Computed values

[optB88-vdW] B2 ruthenium monoaluminide, substitutional Sn impurity at the Ru site (Sn_{Ru}), 1 in every 16 substituted (remark: doubtful: it includes the strain energy of another functional's geometry): substitution energy E_sub = 1.69 eV
[DFT (r2SCAN)] tetragonal In2SbBi (P-4m2): lattice constant a = 4.707 angstrom, c-axis length = 6.656 angstrom
[HISS] tetragonal ZrNiGe2 (P4/nmm), substitutional Hf impurity at the Zr site (Hf_{Zr}), 1 in every 8 substituted: density of states within about 0.4 eV of the Fermi energy = 0.394 states/eV per atom
[HISS] orthorhombic BaMgS2(010) surface (Pmmn), 12.5 Å thick film: valence band maximum below the vacuum level = 5.53 eV
[hybrid DFT (HSE06)] rhombohedral Zn5Se3Te2 (R3m): E_f = -0.74 eV per atom
[PET-MAD-S 1.6+D3(BJ) (machine-learned potential)] monoclinic Zr2TiS6 (C2/m): minimum optical phonon frequency ω_min at the Γ point (imaginary modes negative) = 64.21 cm⁻¹
[hybrid DFT (HSE06)] NaO3Cl (P213), (001) surface, 9.9 Å film: nearest-neighbor distance averaged over all atoms = 1.658 angstrom, slab thickness between the outermost nuclei = 8.929 angstrom, minimum distance between any two atoms = 1.464 angstrom
[DFT-PBEsol] hexagonal CaMg6Zn6(10-11) surface (P6/mmm), 12.6 Å thick film: vacuum work function = 3.84 eV
[vdW-DF3-opt1] tetragonal Sc2TiNbGe2 (P-4m2): density of states within about 0.4 eV of the Fermi energy = 0.776 states/eV per atom
[r²SCAN+D4] hexagonal LiBeAs(11-20) surface (P6_3mc), 7.7 Å thick film: valence band maximum below the vacuum level = 4.12 eV
[DFT-PBEsol] LaAu4AgGa2 (R-3m), (11-20) surface, 8.9 Å film: specific surface energy = 0.95 J/m^2
[hybrid DFT (HSE06)] monoclinic TiGeO4(110) surface (C2/m), 7.0 Å thick film: computed band gap = 4.63 eV
[DFT (LDA)] B2 CoAl (Pm-3m): density of states within about 0.4 eV of the Fermi energy = 0.502 states/eV per atom
[DFT-PBEsol] orthorhombic Li2SrAsH (Cmcm): transverse sound velocity vt of the polycrystalline aggregate = 2.947 km s⁻¹, θD from the mean sound velocity = 378.4 K
[DFT (r2SCAN)] tetragonal LuMnRuSi2 (I-4m2): volume per atom = 15.8 Å^3/atom
[rev-vdW-DF2] NbVS6 (P-1): E_f = -0.88 eV per atom
[DFT (r2SCAN)] monoclinic Na6CdGe2 (C2/m): lattice constant a = 10.03 angstrom, unit cell dimension b = 5.190 angstrom, c-axis length = 9.174 angstrom, ρ = 2.796 g/cm³, nearest-neighbor distance averaged over all atoms = 2.909 angstrom, lattice angle β of the conventional cell = 100.2 deg
[r²SCAN+SOC] MoPd7 (I4/mmm), (100) surface, 5.8 Å film: computed band gap = 0.00 eV
[HSEsol] TiV2, (10-10)-cut slab, t ≈ 13 Å, outermost V atoms replaced with Ta: density of states within about 0.2 eV of the Fermi energy = 1.080 states/eV per atom
[SG4] La5Pt2 (C2/c), (001) surface, 10.8 Å film: density of states within about 0.2 eV of the Fermi energy = 1.316 states/eV per atom
[DFT-PBEsol] SrIrCoO6 (P312), (11-20) surface, 5.1 Å film: computed minimum direct band gap = 0.344 eV
[DFT (r2SCAN)] tetragonal Sr2Rh4PdSb3 (P-4m2), neutral Sr vacancy (V_{Sr}), 30 atoms per supercell: average displacement of first-nearest-neighbor atoms away from the defect site = -0.019 angstrom, largest host-atom relaxation distance = 0.106 angstrom
[DFT-PBEsol] ilmenite-type zinc metasilicate, substitutional B impurity at the Si site (B_{Si}), 1 in every 8 substituted: net spin magnetisation per cell = 1 μ_B, maximum atom-resolved spin moment = 0.182 μ_B
[PBEsol+DMFT] monoclinic Sb2AsS2 (C2/m), substitutional Mo impurity at the Sb site (Mo_{Sb}) (3-fold site), 1 in every 12 substituted: maximum long-time d-shell magnetic moment in the paramagnetic phase = 2.702 μ_B, max. d-shell μ_inst = 2.991 μ_B
[DFT-PBEsol] orthorhombic Cs5Nb2S4Cl9 (Immm), substitutional Ti impurity at the Nb site (Ti_{Nb}), 1 in every 4 substituted: substitution energy E_sub = -0.31 eV
[DFT (r2SCAN)] tetragonal Ni4Cu3Zn(100) surface (I4/mmm), 4.0 Å thick film (remark: doubtful: the cells may be in different spin or electronic states, so their differences needn't come from the stated change): vacuum work function = 4.74 eV
[HSE12] orthorhombic Rh2Sn(110) surface (Pnma), 8.4 Å thick film: vacuum work function = 4.34 eV
[GAM] monoclinic InGa4AlSb6 (P2), neutral Ga vacancy (V_{Ga}) (site 1 of 2), 24-atom host supercell, chemical potentials taken from the elemental phases (remark: doubtful: it includes the strain energy of another functional's geometry): formation enthalpy = 1.46 eV
[DFT-PBEsol] YNi2Sb2, (100) film, about 9 Å thick (on the ordered crystal's own axes): vacuum work function = 4.22 eV
[DFT-PBEsol] orthorhombic Ta2W3Mo3 (Pmm2), neutral Ta vacancy (V_{Ta}) (next to 4 Mo, 4 Ta and 6 W), 32-atom host supercell, chemical potentials taken from the elemental phases: formation enthalpy = 4.37 eV
[DFT-PBEsol] orthorhombic InGaAlSb3 (Amm2), substitutional Zn impurity at the Al site (Zn_{Al}), 1 in every 4 substituted: density of states within about 0.4 eV of the Fermi energy = 0.355 states/eV per atom
[rVV10] trigonal NbPtS4 (P-3m1), substitutional Sb impurity at the S site (Sb_{S}) (next to 3 Nb), 1 in every 16 substituted (remark: doubtful): substitution energy E_sub = 1.97 eV